According to DFT (r2SCAN), rhombohedral Ti5CN3 [R3] has a bulk modulus of 233 GPa.
At the DFT (r2SCAN) level, YNi3 [I-42d] shows a net magnetic moment of 0.17 μB per atom. Measurements on YNi3 (R-3m) find a saturation moment per atom of 0.03 μB (magnetic measurement).
At the DFT (r2SCAN) level, orthorhombic In7Pd22V3 [Cmmm] shows a bulk modulus of 158 GPa.
According to r2SCAN+rVV10, hexagonal MoTe2 [P-62c] has a density of 7.22 g/cm³, an energy above competing phases of 20 meV/atom and a cohesive energy of 3.96 eV/atom. In the lab, MoTe2 (P63/mmc) shows a cohesive energy of 4.05 eV per atom (heats of formation). In the lab, MoTe2 (hexagonal, P63/mmc) shows a density of 7.7 g/cm³ (298 K).
At the hybrid DFT (HSE06) level, rhombohedral B5O6Br3 [R-3c] shows a calculated least direct gap of 5.30 eV, a calculated band gap with spin-orbit coupling of 4.83 eV, a density of 2.45 g/cm³ and an energy above competing phases of 46 meV/atom.
At the r2SCAN+rVV10 level, tetragonal NdSI [P4/nmm] shows a density of 5.70 g/cm³ and an energy above competing phases of 43 meV/atom. When NdSI (rhombohedral, R-3m) is measured, the density is 5.01 g/cm³ (X-ray density).
According to hybrid DFT (HSE06), orthorhombic Mo7S13 [Pmn2_1] has a calculated band gap of 0.47 eV.
According to DFT (r2SCAN), CIPS (CuInP2S6) [Cc] has a formation energy of -0.45 eV per atom.
At the HSE06+D3 level, tetragonal AlScAs2 [I-42d] shows a calculated band gap of 1.92 eV.
At the a learned potential, on slabs that it relaxed and DFT didn't level, tetragonal MnCaC [P4/mmm] shows a mean surface energy of the equilibrium shape, from slabs that a learned potential relaxed and DFT didn't of 1.02 J/m², a share of the equilibrium shape on its main form of face, from slabs that a learned potential relaxed and DFT didn't of 34 %, a flatness of the equilibrium shape, from slabs that a learned potential relaxed and DFT didn't of 1, an elongation of the equilibrium shape, from slabs that a learned potential relaxed and DFT didn't of 1.41 and a sphericity of the equilibrium shape, from slabs that a learned potential relaxed and DFT didn't of 0.94.
According to DFT (r2SCAN), monoclinic Ca3As2O8 [C2/c] has a volume of 12.6 Å³ per atom.
At the DFT (r2SCAN) level, the (01-18) surface of rhombohedral WTa2C3 [R-3m] shows a surface energy of 3.00 J/m².